Calculated properties

Lu<sub>4</sub>SiGe<sub>3</sub>S<sub>4</sub> (I-42m, tetragonal); optB86b-vdW (remark: doubtful: it includes the strain energy of another functional's geometry); energy of mixing from LuGeS and LuSiS in the P4/nmm structure 3.935 meV/atom